First-principles data

## isolated slab with 8 metal-atom layers built from bulk P21/c HfO2 in the (011) orientation, uncapped, biaxial strain: -1.5%
r2SCAN+rVV10 results
remark: this method missed its lab check
interlayer relaxation between cation layers 1 and 2 relative to the bulk (numbered from the surface, averaged over both faces): -10.9 %
interlayer relaxation between cation layers 2 and 3 relative to the bulk (numbered from the surface, averaged over both faces): 2.2 %
interlayer relaxation between cation layers 3 and 4 relative to the bulk (numbered from the surface, averaged over both faces): -0.3 %
interlayer relaxation between cation layers 4 and 5 relative to the bulk (numbered from the surface, averaged over both faces): 0.2 %

## free-standing rutile (P42/mnm) GeO2(101) slab with 2 cation layers, clean surface
r2SCAN+rVV10 results
remark: this method missed its lab check; the film left that phase as it relaxed, and what it became depends on the search
interlayer relaxation between cation layers 1 and 2 relative to the bulk (numbered from the surface, averaged over both faces): -10.8 %

## vacuum-separated Hf0.5Zr0.5O2 (001) slab containing 6 cation planes and constructed from the tetragonal structure (space group P42/nmc), indices for lattice parameters 3.6, 3.6 and 5.2 Å, cation planes alternately Hf and Zr, 1×2 slab, pristine surfaces
r2SCAN+rVV10 results
remark: this method missed its lab check; it may have no barrier to the lower form; only metastable
interlayer relaxation between cation layers 1 and 2 relative to the bulk (numbered from the surface, averaged over both faces): 1.9 %
interlayer relaxation between cation layers 2 and 3 relative to the bulk (numbered from the surface, averaged over both faces): 0.9 %
interlayer relaxation between cation layers 3 and 4 relative to the bulk (numbered from the surface, averaged over both faces): 0.6 %

## free-standing α-Al2O3 in the corundum structure (R-3c, (11-20) slab, thickness = 6 cation layers), reference cell for hkl: 4.8 × 4.8 × 13.0 Å, adsorbate loading per face: 1 NH3 per 36 Å²
r2SCAN+rVV10 results
remark: not checked against measurements
interlayer relaxation between cation layers 1 and 2 relative to the bulk (numbered from the surface, averaged over both faces): 0.1 %
interlayer relaxation between cation layers 2 and 3 relative to the bulk (numbered from the surface, averaged over both faces): 0.3 %
interlayer relaxation between cation layers 3 and 4 relative to the bulk (numbered from the surface, averaged over both faces): 0.0 %

## a free-standing (001) film of 4 cation layers cut from polar orthorhombic (Pca21) ZrO2, polar axis c, in-plane lattice relaxed, with areas as cut, bare, faces named by its polarization as cut
r2SCAN+rVV10 results
remark: this method missed its lab check; the film left that phase as it relaxed, and what it became depends on the search
percent change in the distance between cation planes 1 and 2 with respect to the bulk (counting from the positively polarized surface): -4.0 %
percent change in the distance between cation planes 2 and 3 with respect to the bulk (counting from the positively polarized surface): 13.5 %
percent change in the distance between cation planes 3 and 4 with respect to the bulk (counting from the positively polarized surface): -4.0 %

## freestanding anatase (I41/amd) TiO2 (112) slab with 6 cation layers, uncapped, biaxial strain: -2%
r2SCAN+rVV10 results
remark: this method missed its lab check
interlayer relaxation between cation layers 1 and 2 relative to the bulk (numbered from the surface, averaged over both faces): -2.0 %
interlayer relaxation between cation layers 2 and 3 relative to the bulk (numbered from the surface, averaged over both faces): -0.4 %
interlayer relaxation between cation layers 3 and 4 relative to the bulk (numbered from the surface, averaged over both faces): -0.6 %

## a free-standing (101) film of 6 cation layers cut from rutile (P42/mnm) SnO2, at -2% biaxial strain, bare
r2SCAN+rVV10 results
remark: this method missed its lab check
interlayer relaxation between cation layers 1 and 2 relative to the bulk (numbered from the surface, averaged over both faces): -1.7 %
interlayer relaxation between cation layers 2 and 3 relative to the bulk (numbered from the surface, averaged over both faces): 0.5 %
interlayer relaxation between cation layers 3 and 4 relative to the bulk (numbered from the surface, averaged over both faces): -0.3 %

## unsupported (110) nanosheet of 10 cation layers taken from cubic rock-salt MgO (Fm-3m), clean surface
r2SCAN+rVV10 results
remark: this method missed its lab check
interlayer relaxation between cation layers 1 and 2 relative to the bulk (numbered from the surface, averaged over both faces): -13.3 %
interlayer relaxation between cation layers 2 and 3 relative to the bulk (numbered from the surface, averaged over both faces): 6.6 %
interlayer relaxation between cation layers 3 and 4 relative to the bulk (numbered from the surface, averaged over both faces): -2.4 %
interlayer relaxation between cation layers 4 and 5 relative to the bulk (numbered from the surface, averaged over both faces): 1.3 %
interlayer relaxation between cation layers 5 and 6 relative to the bulk (numbered from the surface, averaged over both faces): -0.7 %